Computed values

Q: What does r2SCAN meta-GGA give for the (010) surface of CrRu5 [Cm] (6.7 Å film) (remark: doubtful: the cells may be in different spin or electronic states, so their differences needn't come from the stated change)?
A: The DOS within ~0.2 eV of EF is 1.132 states/eV per atom.